First-principles data

| Compound | Symmetry | System | Theory | Remark | Result |
|---|---|---|---|---|---|
| monoclinic ordered Sn0.5Ge0.5 | No. 8 | - | PBEsol+SOC | - | DOS near E_F (about ±0.2 eV) 0.434 states/eV per atom |
| orthorhombic PNbO4 | No. 65 | - | SevenNet-l3i5 (machine-learned potential) | - | lowest ω_opt(Γ) (< 0 if imaginary) 77.57 cm⁻¹ |
| tetragonal platinum thallium silicide Pt5TlSi | No. 123 | under biaxial strain of +2.25% in the (001) plane, other dimensions fixed | AM05 | - | DOS near E_F (about ±0.2 eV) 0.527 states/eV per atom |
| Cd3SSeTe | I4mm | - | DFT-PBEsol | - | formation enthalpy -0.38 eV/atom |
| cubic nickel silicide NiSi2 | No. 225 | [001] axis strained uniaxially by +1.5% | DFT-PBEsol | - | calculated E_g 0.00 eV |
| ordered Mo0.75W0.25Se2 | - | free-standing 2D crystal | revPBE | doubtful: the gap is so narrow that the bands may be crossed or inverted | calculated smallest direct gap 0.042 eV |
| cubic ordered ZnSe0.25S0.75 | No. 215 | under an applied pressure of 5 GPa | HSE06@PBE | - | calculated smallest direct gap 3.272 eV |
| Ta4Co7Cu | C2/m | +0.5% biaxial strain in the (100) plane | DFT (LDA) | - | DOS near E_F (about ±0.4 eV) 1.350 states/eV per atom |
| HfZrSnSe6 | P3m1 | - | HSE06@PBE | - | calculated E_g 0.97 eV |
| trigonal indium gallium aluminum nitride InGa3Al2N6 | No. 156 | under biaxial strain of +2% in the (11-20) plane, other dimensions fixed | DFT-PBEsol | - | electron effective mass 0.17 m_e |
| BaSnTi2O6 | Amm2 | - | GW (G0W0 from PBE) | - | calculated E_g 2.98 eV |
| hexagonal strontium titanium oxide SrTiO3 | No. 194 | - | DFT-PBE | - | directional harmonic mean hole mass ⟨1/m_h*⟩⁻¹ 1.493 m_e |